DFT results

Crystal  Symmetry  Case  Method  Result
Ti8C4N3O  R-3m  Cl incorporated on the C sublattice (Cl_C) (site 1 of 2), 1/8 substitution  PBEsol  density of states N(E) averaged over approximately EF ± 0.4 eV 0.366 states/eV per atom
FePdOTe (100) surface  P4/nmm  5.8-Å-thick slab  LDA+SOC  magnetic moment per atom 0.77 μB/atom